Fe4 Ni3 Pt1 in #12 was studied in SevenNet-0 (machine-learned potential) (remark: without LO-TO splitting), where its top zone-centre optical mode equals 249 cm⁻¹.
2H-Ag was studied in PBE+D3(BJ), where its DOS within ~0.2 eV of E_F equals 0.286 states/eV per atom and its ⟨v_F⟩ equals 13.17 10⁵ m/s.
Within PET-OMat-S (machine-learned potential), Li2CdGe in Fm-3m is found to have a minimum optical phonon frequency ω_min at the Γ point (imaginary modes negative) of 84.85 cm⁻¹.
InGa3O6 in Cm was studied in DFT-PBE, where its average electron effective mass equals 0.21 m₀.
Ir1 W5 in #65 (at a pressure of 7.5 GPa) was studied in DFT-PBEsol, where its atomic volume equals 15 A^3/atom.
As1 B4 Sb3 in #38 was studied in PET-OMAD-S (machine-learned potential), where its E_form equals 0.3 eV/atom.
Within DFT-PBE, Cd4 S1 Se2 Te1 in #6 ([010] axis strained uniaxially by +0.75%) is found to have an elastic strain energy of 0.148 meV atom⁻¹ and a uniaxial stress (tension positive) of 0.301 GPa.
Within DFT-PBEsol, orthorhombic PtGe is found to have a DOS within ~0.2 eV of E_F of 0.266 states/eV per atom.
Within Stillinger-Weber (force field), Hg3STe2 in P3m1 (+1.5% uniaxial strain along [0001]) is found to have an atomic volume of 31 A^3/atom.
Within MACE-MPA-0 (machine-learned potential), Ba3 O9 Ta1 Ti2 in #123 ((001) biaxial strain, ε = +2%) is found to have an atomic volume of 14 A^3/atom.
Mn2 Ni1 S4 in #227 (same cell size and shape as NiCo2S4) was studied in DFT-PBEsol, where its total magnetic moment per atom equals 0.6 μ_B/atom.
Within DFT (LDA), WMn in Cmmm is found to have a total magnetic moment per atom of 0.6 μ_B/atom.
Br6 Cs2 Se1 in #225 ((001) biaxial strain, ε = +0.5%) was studied in DFT-PBEsol, where its static dielectric constant equals 8.
GdNi9In2 in P4/mbm was studied in PBE+U, where its E_form equals -0.2 eV/atom.
A two-dimensional crystal of Re1 S4 Ta1 was studied in RPBE, where its conduction band minimum below the vacuum level equals 4.4 eV.
Ga2 Pt3 Sn2 in #8 was studied in DFT-PBE, where its E_form equals -0.5 eV/atom.